First-principles data

an extra Ga atom in hydrogenated amorphous silicon carbonitride (SiCN:H) with 39% H, charge +1, Fermi level at mid-gap, mean over cells' lowest sites by r2SCAN+rVV10 on r2SCAN geometries (remark: not checked against measurements; the glass is a bond-switching model; the glass settled further in some cells) → solution energy (against bulk Ga) 1.44 eV, solution energy (against a free Ga atom) -1.59 eV
gaseous WH2F⁺, triplet, cation of: fluorodihydridotungsten by r2SCAN-D4//ωB97X-D3(BJ) (remark: the singlet is spin-contaminated, so the true gap is probably about twice this) → electronic energy of the singlet relative to the triplet 0.31 eV
hydrogenated amorphous silicon nitride (a-SiN:H, 20 at.% H, Si<sub>44</sub>N<sub>62</sub>H<sub>26</sub> supercell), one N2 molecule, passing through one cell's bottleneck ring (8 Si, 8 N), centered 1.37 Å from the nearest glass atom before insertion, nearest contact N···H = 2.02 Å by transition-state theory on r2SCAN+rVV10 (remark: not checked against measurements; the glass is a bond-switching model; for the intact gas, which may also react with the glass; uncertain by an order of magnitude or more; a real film may be far more permeable) → log10 of the permeability in mol/(m s Pa) (that cell's, dilute gas, 25 °C) -52.4, log10 of the permeability in mol/(m s Pa) (that cell's, dilute gas, 200 °C) -38.8, log10 of the permeability in mol/(m s Pa) (that cell's, dilute gas, 400 °C) -31.9
rutile-phase TiO<sub>2</sub> with 1 substitutional Ge on the Ti sublattice per 8-formula-unit supercell, (110)-oriented film, in-plane lattice fixed to that of MoO<sub>2</sub>, space group Cm (No. 8), axes as in undistorted rutile, chosen so that a ≤ b by r2SCAN+rVV10 (remark: this method missed its lab check; for one orientation of the dopants; r2SCAN+rVV10 missed a lab check of how strain shifts anatase's soft mode; undoped rutile TiO2 comes out much too soft) → soft-mode frequency along a 132 cm-1, soft-mode frequency along b 132 cm-1, soft-mode frequency along c 149 cm-1, soft-mode share of the ionic permittivity along a 0.13, soft-mode share of the ionic permittivity along b 0.13, soft-mode share of the ionic permittivity along c 0.24
the aqueous equilibrium [MoO2(C2H3O2)(OH)(H2O)2] + C2H4O2 ⇌ [MoO2(C2H3O2)(C2H4O2)(OH)(H2O)] + H2O, ligand, in any protonation state: acetate by ωB97M-V/C-PCM//B3LYP-D4 with no outer waters (remark: not checked against measurements, and ωB97M-V/SMD's mean absolute error on binding constants is 8.1 log units) → log10 of the equilibrium constant at 25 °C -1.5
magnesium oxide (Fm-3m, #225), magnesium vacancy (V<sub>Mg</sub>), charge -2, atom: O with 5 Mg at 1.98 to 2.05 Å, 2.2 Å from the defect by HSE06 ΔSCF on r2SCAN geometries (remark: such values missed their lab check) → core-level O 1s binding-energy shift (relative to the perfect crystal) -1.46 eV
scandium trialuminide (Pm-3m, #221), Co substituting for Sc in an off-center position by r²SCAN (remark: not checked against measurements; it's magnetic in only some functionals) → formation energy relative to that of Co's most stable site (extreme Al-rich limit, where a native defect costs no energy) 0.00 eV, formation energy relative to that of Co's most stable site (extreme Sc-rich limit, where a native defect costs no energy) 3.08 eV, formation energy relative to that of Co's most stable site (chemical potentials midway between their two extremes) 1.35 eV
N-doped amorphous Ga-Zn-O (one N_O, Ga:Zn = 1:5), site: O, original coordination: 4 Zn (1.89, 1.94, 1.96, 2.19 Å) by HSE06 (relaxed in HSE06) (remark: a learned potential made the glass; not checked against measurements, and a related check on crystals missed; one site in one model) → reaction energy of filling the O vacancy (negative if favourable) (from ½N2, charge 0 when empty and -1 when filled, Fermi level at the conduction band minimum) 0.67 eV, reaction energy of filling the O vacancy (negative if favourable) (from ½N2, charge +2 when empty and -1 when filled, Fermi level at the conduction band minimum) -0.14 eV
H-terminated Si(100)-(2×1) (one H per dimer atom), etch step (*Si)2(*SiH)CF + HF(g) → (*Si)2CHF + *SiHF (HF breaking the C-Si dimer bond; C in place of the reacting Si atom), 1.18 nm² slab model by rev-vdW-DF2//r2SCAN+rVV10 (remark: not checked against measurements) → adsorption energy before reaction (negative if bound) -0.28 eV, reaction energy (from the separated reactants to the product) -2.01 eV
gaseous Si(NEt2), name: (diethylamido)silicon by binary-encounter-Bethe (BEB) theory on Hartree-Fock orbitals with an ωB97M-V threshold (remark: not checked against measurements) → electron-impact ionization rate coefficient (Maxwellian electrons, kT = 2 eV) 1.6e-15 m³/s, electron-impact ionization rate coefficient (Maxwellian electrons, kT = 3 eV) 7.2e-15 m³/s, electron-impact ionization rate coefficient (Maxwellian electrons, kT = 5 eV) 3.1e-14 m³/s, electron-impact ionization rate coefficient (Maxwellian electrons, kT = 10 eV) 1.3e-13 m³/s
silanol-terminated SiO<sub>2</sub> (α-cristobalite, (101) face) with 4.9 single ≡Si–OH sites per nm², Cl atom (in CHCl3MoO2; bonded to Mo; Cl-Mo 2.26 Å) of the adsorbed product of the step O-MoCl4* + HCOOH → O-MoCl3(O2CH)* + HCl (earlier: MoCl5 binds at O-H and loses Cl as HCl), θ = 0.61 nm⁻² by PBEsol ΔSCF on r2SCAN+rVV10 geometries (remark: its lab check passed, but had no case like this; the product may have lower forms) → core-level Cl 2p3/2 binding energy (from the vacuum level of the adsorbate-free surface, calibrated to one measured line) 205.25 eV
In-Ga-Zn oxide (amorphous, 4:2:3 metal atomic ratio), Zn atom (bonded to 4 O; 2.80 Å from the defect) at interstitial H (charge +1; as a hydroxyl; nearest metals Zn at 2.4 Å, Zn at 2.5 Å, Ga at 2.6 Å, In at 2.7 Å and In at 2.8 Å) by r²SCAN (remark: not checked against measurements; a learned potential made the glass; without the cell's charged background, about 0.2 eV higher per unit of positive charge; with the core hole its sign may differ) → initial-state Zn 1s binding-energy shift (relative to its element's mean in the defect-free film) 0.06 eV, initial-state Zn 1s binding-energy shift (relative to the same atom without the defect) 0.16 eV
[Bi(C<sub>6</sub>H<sub>5</sub>O<sub>7</sub>)(H<sub>2</sub>O)<sub>4</sub>](aq), distorted capped trigonal prismatic, singlet, ligand bound by 1 alcohol O and 2 carboxyl O, protonated at carboxyl O; ligand, in any protonation state: citrate by ωB97M-V/SMD//B3LYP-D4 with no outer waters → HOMO energy -9.777 eV, LUMO energy (may be a diffuse state) 0.641 eV, continuum solvation energy -296.2 kJ/mol, dipole moment 23.73 D
gas-phase dissociative ionization e⁻ + AlMe2(NH2) → AlMe2⁺ + NH2 + 2 e⁻ by r2SCAN-D4//ωB97X-D3(BJ) (remark: not checked against measurements) → thermochemical threshold energy at 0 K 10.70 eV
dissociation of adsorbed O<sub>2</sub> into 2 O adatoms on Si-terminated tetragonal MoSi<sub>2</sub>(112) at an initial O coverage of 12.1 nm⁻², lateral cell area: 1.24 nm² by harmonic transition-state theory on r2SCAN+rVV10//rev-vdW-DF2 (remark: the same calculation in rev-vdW-DF2 missed its lab check on clean surfaces' barriers; the layer has a lower arrangement that the search missed; the surface itself rearranges; the layer rearranges into a higher form than its reference, and a lower one may exist; may include a further rebuilding of the surface; the path may rise further; any barrier to entering the layer is left out; only an estimate, as no saddle converged) → log10 of the reaction probability per collision from the gas (300 °C, if the layer doesn't block it) 0.0
the reactant complex of the gas-phase reaction Al(CH3)3 + cyclo[NHSiH2NHSiH2] → Al(cyclo[NSiH2NHSiH2])(CH3)2 + CH4, singlet; second reactant: a molecular model of a silazane ring of two Si; surface modeled: silicon nitride by r2SCAN-D4//ωB97X-D3(BJ) (remark: not checked against measurements; a structure keeps a stray imaginary mode) → enthalpy at 298 K relative to the separated reactants -86.4 kJ/mol
Ti(CH3CH(CH3)O)2(NH2) adsorbed on N/Ti-terminated TiN(100) by rev-vdW-DF2 → shortest bond from adsorbate Ti to surface N 1.92 Å, shortest bond from adsorbate Ti to surface Ti 2.72 Å, shortest bond from adsorbate O to surface Ti 2.13 Å, shortest bond from adsorbate N to surface Ti 2.27 Å, C-C bond length within the adsorbate 1.52 Å, longest Ti-O bond length within the adsorbate 1.93 Å
ion-pair production in the gas phase (e + SiHClBr<sub>2</sub> → SiHBr<sub>2</sub>⁺ + Cl⁻ + e) by B2GP-PLYP-D3(BJ)//ωB97X-D3(BJ) (remark: not checked against measurements) → thermochemical threshold energy at 0 K 8.62 eV
titanium disilicide (Fddd, #70), C54 phase, b < a < c, uniaxial tension along [100], all other stress components relaxed by RPBE (remark: the same calculation in r2SCAN missed its lab check) → ideal tensile strength (first peak of the true stress) 19.3 GPa
reaction MnCl(CO)5(g) + e⁻ → Mn(CO)5(g) + Cl⁻(g) by r2SCAN-D4//ωB97X-D3(BJ) (remark: not checked against measurements) → thermochemical threshold energy at 0 K -0.52 eV
titanium carbide (Fm-3m, #225), anion-centered coherent twin boundary (CTB) on (111) by PBEsol on r2SCAN geometries (remark: not checked against measurements) → fault energy 1769 mJ/m²
vacancy-compensated Be-doped wurtzite GaN (Be on 12.5% of cation sites, vacancies on 4.17% of N sites), stress-free, Ga<sub>42</sub>Be<sub>6</sub>N<sub>46</sub> SQS supercell, one configuration by r2SCAN+rVV10 (remark: this method missed its lab check) → optical permittivity perpendicular to c 5.33, optical permittivity along c 5.46
niobium disilicide (P6<sub>4</sub>22, #181), (10-11) face, outer planes as cut: Si/NbSi/Nb/NbSi at depths of 0.0/0.5/1.1/1.7 Å by optB88-vdW//rev-vdW-DF2 (remark: not checked against measurements) → surface energy (at mid-range chemical potentials) 2.10 J/m2
hfac adsorbed on Ir(211), hfac: hexafluoroacetylacetonate by rev-vdW-DF2 → shortest bond from adsorbate O to surface Ir 2.01 Å, shortest bond from adsorbate C to surface Ir 2.11 Å, longest O-C bond length within the adsorbate 1.36 Å, longest C-C bond length within the adsorbate 1.54 Å, longest C-F bond length within the adsorbate 1.36 Å